{"compound": "clean Pt(111) slab", "system": "etch step CF4(g) → CF3 (on 1 Pt) + F (on 1 Pt) (CF4 breaking its C-F bond), 1.07 nm² supercell", "method": "r2SCAN+rVV10", "remark": "its electronic state is in doubt", "zero-point correction to the activation barrier (from the adsorbed state) [eV]": -0.09, "zero-point correction to the transition-state energy (relative to the separated reactants) [eV]": -0.09, "zero-point correction to the adsorption energy before reaction [eV]": 0.01, "zero-point correction to the reaction energy (from the separated reactants to the product) [eV]": -0.04}
{"compound": "Ge(001)-(2×1):Cl", "system": "reaction SiH2Cl2(g) + Cl* → H* + SiHCl3(g) (exchange with a surface group; the two bonds swap partners) at a surface Ge atom, 2.56 nm² supercell", "method": "r2SCAN+rVV10", "zero-point correction to the activation barrier (from the adsorbed state) [eV]": -0.04, "zero-point correction to the transition-state energy (relative to the separated reactants) [eV]": -0.02, "zero-point correction to the adsorption energy before reaction [eV]": 0.02, "zero-point correction to the reaction energy (from the separated reactants to the separated products) [eV]": -0.01}
{"compound": "HfF4(100)", "system": "ligand transfer F* + Al(CH3)3 → CH3* + AlF(CH3)2, which hands CH3 to a top Hf atom (originally bonded to 6 F; already with 1 CH3 in place of as many F), 1.52 nm² supercell", "method": "r2SCAN+rVV10", "remark": "the saddle may be that of another motion", "zero-point correction to the activation barrier (from the adsorbed state) [eV]": -0.05, "zero-point correction to the transition-state energy (relative to the separated reactants) [eV]": 0.00}
{"compound": "α-cristobalite SiO2(101) surface with 4.9 single silanol groups/nm²", "system": "reaction O-Si(SiCl3)Cl2* + N2H4 → O-Si(SiCl3)Cl(NHNH2)* + HCl (co-reactant's ligand exchange; following O-H* + Si2Cl6 → O-Si(SiCl3)Cl2* + HCl; the grafted Si is bonded to one O of the surface; SiCl3 = trichlorosilyl), cell area 1.63 nm²", "method": "r2SCAN+rVV10", "remark": "the saddle covers only part of the step", "zero-point correction to the activation barrier (from the adsorbed state) [eV]": -0.04, "zero-point correction to the transition-state energy (relative to the separated reactants) [eV]": 0.08}
{"compound": "pristine α-Al2O3(0001)", "system": "reaction SiH3* → SiH2* + H* (further dissociation; following SiH3(NiPr2) → SiH3* + NiPr2*; the grafted Si is bonded to one O of the surface), 1.37 nm² supercell", "method": "r2SCAN+rVV10", "zero-point correction to the activation barrier [eV]": 0.00, "zero-point correction to the reaction energy [eV]": -0.03}
{"compound": "hydroxylated Y2O3 (bixbyite) (111), 3.1 bridging OH/nm^2", "system": "reaction O-H* + Ti(NMe2)4 → O-Ti(NMe2)3* + HNMe2 (first ligand exchange), 1.94 nm² supercell", "method": "r2SCAN+rVV10", "remark": "other bonds change too", "zero-point correction to the activation barrier (from the adsorbed state) [eV]": -0.08, "zero-point correction to the adsorption energy before reaction [eV]": 0.00}
{"compound": "Si0.75Ge0.25(001)-(2×1) with H background coverage around the reaction site", "system": "reaction Ge2H6(g) → GeH3* + GeH3* (dissociative adsorption) at the two atoms of one dimer (bare Si and bare Si), 2.41 nm² supercell", "method": "r2SCAN+rVV10", "remark": "a structure isn't fully relaxed; one random arrangement of the alloy", "zero-point correction to the activation barrier (from the adsorbed state) [eV]": -0.06, "zero-point correction to the transition-state energy (relative to the separated reactants) [eV]": -0.05}
{"compound": "clean InAs(111)B-(2×2) surface", "system": "reaction AsH2C(CH3)3(g) → AsHC(CH3)3* + H* (dissociative adsorption) at two atoms of one trimer (bare As and bare As), 1.92 nm² supercell", "method": "r2SCAN+rVV10", "zero-point correction to the activation barrier (from the adsorbed state) [eV]": -0.07, "zero-point correction to the transition-state energy (relative to the separated reactants) [eV]": -0.07, "zero-point correction to the adsorption energy before reaction [eV]": 0.00, "zero-point correction to the reaction energy (from the separated reactants to the product) [eV]": 0.00}
{"compound": "GaN(0001), with three F for every four top Ga atoms", "system": "ligand transfer F* + SiCl4 → Cl* + SiFCl3, which hands Cl to a top Ga atom (originally bonded to 3 N and 3 F), 1.40 nm² cell", "method": "r2SCAN+rVV10", "remark": "other bonds change too; the polar slab has an unscreened field", "zero-point correction to the activation barrier (from the adsorbed state) [eV]": 0.00, "zero-point correction to the transition-state energy (relative to the separated reactants) [eV]": 0.00, "zero-point correction to the reaction energy (from the separated reactants to the separated products) [eV]": 0.01}
{"compound": "β-Si3N4(0001) with mixed NH2 (6.0 per nm²) and NH (6.0 per nm²) termination", "system": "reaction N-H* + Cu(hfac)2 → N-Cu(hfac)* + Hhfac (first ligand exchange), 1.50 nm² supercell", "method": "r2SCAN+rVV10", "zero-point correction to the activation barrier (from the adsorbed state) [eV]": -0.06, "zero-point correction to the transition-state energy (relative to the separated reactants) [eV]": -0.07, "zero-point correction to the adsorption energy before reaction [eV]": -0.01, "zero-point correction to the reaction energy (from the separated reactants to the separated products) [eV]": -0.02}
{"compound": "fivefold site of ScF3(100)", "system": "ligand transfer F* + AlCl(CH3)2 → CH3* + AlFCl(CH3), which hands CH3 to a top Sc atom (originally bonded to 5 F; already with 2 CH3 in place of as many F), 1.62 nm² supercell", "method": "r2SCAN+rVV10", "zero-point correction to the activation barrier (from the adsorbed state) [eV]": -0.02, "zero-point correction to the transition-state energy (relative to the separated reactants) [eV]": 0.02, "zero-point correction to the adsorption energy before reaction [eV]": 0.04}
{"compound": "hydroxylated monoclinic ZrO2(-111) with 2.3 terminal OH, 2.3 bridging OH and 2.3 H2O per nm²", "system": "etch step *Zr + *OH + HF(g) + NH3(g) → *Zr-F + H2O(g) + NH3(g) (HF turning OH into H2O, with NH3 as the proton's relay), cell area 1.33 nm²", "method": "r2SCAN+rVV10", "remark": "the saddle covers only a later part of the step", "zero-point correction to the activation barrier (from the start of the path) [eV]": -0.11, "zero-point correction to the transition-state energy (relative to the separated reactants) [eV]": 0.12}
{"compound": "otherwise hydrogen-terminated Si(110) surface", "system": "reaction GeH4(g) → GeH3* + H* (dissociative adsorption) at two top atoms that face each other across a trough (bare Si and bare Si), 1.25 nm² supercell", "method": "r2SCAN+rVV10", "remark": "the saddle may be that of another motion", "zero-point correction to the activation barrier (from the adsorbed state) [eV]": -0.02, "zero-point correction to the transition-state energy (relative to the separated reactants) [eV]": 0.01}
{"compound": "OH-covered a-InGaZnO4 with 6.9 OH sites per nm²", "system": "reaction OH* + H2S → SH* + H2O (surface group's replacement), cell area 1.16 nm²", "method": "r2SCAN+rVV10", "remark": "one patch of a glass that a learned potential made; other bonds change too; the saddle covers only a later part of the step", "zero-point correction to the activation barrier (from an intermediate) [eV]": -0.03, "zero-point correction to the transition-state energy (relative to the separated reactants) [eV]": 0.17}
{"compound": "hydrogen-terminated 4H-SiC(0001) with one Si-H bond per top-layer Si atom", "system": "etch step (*C)3SiH + H2O2(g) → (*C)2SiH(OH) + *C(OH) (H2O2 breaking the Si-C back bond), cell area 0.98 nm²", "method": "r2SCAN+rVV10", "remark": "a structure isn't fully relaxed; on the hexagonally stacked one of this polytype's two terraces; other bonds change too; the saddle covers only part of the step; the saddle may be that of another motion", "zero-point correction to the activation barrier (from an intermediate) [eV]": 0.02, "zero-point correction to the transition-state energy (relative to the separated reactants) [eV]": -0.03}
{"compound": "otherwise clean Si(001)-(2×1) surface whose top layer is Ge", "system": "reaction CH2* → CH* + H* (decomposition of an adsorbed fragment; the group's H moves to a surface Ge atom that is two bonds from its site) bridging the two atoms of one dimer (Ge and Ge), cell area 2.36 nm²", "method": "r2SCAN+rVV10", "zero-point correction to the activation barrier [eV]": -0.19, "zero-point correction to the reaction energy [eV]": -0.10}
{"compound": "hydroxylated MgO(111), with 13.1 bridging OH per nm²", "system": "reaction O-H* + ZnEt2 → O-ZnEt* + C2H6 (first ligand exchange), cell area 0.91 nm²", "method": "r2SCAN+rVV10", "zero-point correction to the activation barrier (from the adsorbed state) [eV]": -0.13, "zero-point correction to the transition-state energy (relative to the separated reactants) [eV]": -0.12, "zero-point correction to the adsorption energy before reaction [eV]": 0.01, "zero-point correction to the reaction energy (from the separated reactants to the separated products) [eV]": 0.01}
{"compound": "zinc-blende-structure ZnS(110) with one H2S on each top Zn, two intact for every one split into SH and H", "system": "reaction S-H* + Si2Cl6 → S-Si(SiCl3)Cl2* + HCl (first ligand exchange; SiCl3 = trichlorosilyl), 1.22 nm² supercell", "method": "r2SCAN+rVV10", "remark": "the reference surface relaxed to a lower form", "zero-point correction to the activation barrier (from the adsorbed state) [eV]": 0.00, "zero-point correction to the transition-state energy (relative to the separated reactants) [eV]": 0.02, "zero-point correction to the adsorption energy before reaction [eV]": 0.01, "zero-point correction to the reaction energy (from the separated reactants to the separated products) [eV]": -0.05}
{"compound": "bare Ir(111)", "system": "reaction OMe* → O* + CH3* (ligand's decomposition on a metal; following MeOH → OMe* + H), 1.02 nm² cell", "method": "r2SCAN+rVV10", "zero-point correction to the activation barrier (from the start of the path) [eV]": -0.10, "zero-point correction to the reaction energy [eV]": -0.05}
{"compound": "bare GaP(110)", "system": "etch step CHF3(g) → CHF2 (on 1 P) + F (on 1 Ga) (CHF3 breaking its C-F bond), 1.25 nm² cell", "method": "r2SCAN+rVV10", "zero-point correction to the activation barrier (from the adsorbed state) [eV]": -0.04, "zero-point correction to the transition-state energy (relative to the separated reactants) [eV]": -0.03, "zero-point correction to the adsorption energy before reaction [eV]": 0.02, "zero-point correction to the reaction energy (from the separated reactants to the product) [eV]": -0.02}
{"compound": "otherwise clean GaAs(110)", "system": "reaction AsH2C(CH3)3(g) + CH3* → AsHC(CH3)3* + CH4(g) (exchange with a surface group; the molecule's H atom bonds to the surface group's C atom, and the rest of the molecule stays on the surface) at a surface Ga atom, a neighbouring As bears H, 1.35 nm² cell", "method": "r2SCAN+rVV10", "zero-point correction to the activation barrier (from the adsorbed state) [eV]": -0.08, "zero-point correction to the transition-state energy (relative to the separated reactants) [eV]": -0.06, "zero-point correction to the adsorption energy before reaction [eV]": 0.01, "zero-point correction to the reaction energy (from the separated reactants to the separated products) [eV]": 0.03}
{"compound": "clean aluminum (111) surface", "system": "reaction BCl3 → BCl2* + Cl* (dissociative adsorption), 1.10 nm² supercell", "method": "r2SCAN+rVV10", "zero-point correction to the activation barrier (from the adsorbed state) [eV]": -0.01, "zero-point correction to the transition-state energy (relative to the separated reactants) [eV]": -0.03, "zero-point correction to the adsorption energy before reaction [eV]": -0.02, "zero-point correction to the reaction energy (from the separated reactants to the product) [eV]": -0.03}